DFT results

At the r2SCAN+rVV10 level, the reaction MoF6 → MoF5* + F* at a full inhibitor layer of 3-hexyne (bound by hexyne → C6H9* + ½ H2; 2.8 per nm²), less one molecule per cell, on clean TiN(100) surface (1.78 nm² cell) (remark: an unconfirmed saddle; its electronic state is in doubt) shows a q_Bader of the reacting Ti atom at the transition state of 1.92 e, a q_Bader of the reacting Mo atom at the transition state of 2.17 e and a q_Bader of the reacting F atom at the transition state of -0.73 e.
At the r2SCAN+rVV10 level, the etch step HF(g) → F (on 1 Ti) + H (on 1 O) (HF splitting its H-F bond, starting over Ti and O) on fluorinated anatase TiO2(001), with 4.7 terminal F per nm² (1.28 nm² cell) shows a q_Bader(Ti, reacting atom) at the TS of 2.37 e, a q_Bader(O, reacting atom) at the TS of -1.14 e, a q_Bader(F, reacting atom) at the TS of -0.72 e and a q_Bader(H, reacting atom) at the TS of 0.71 e.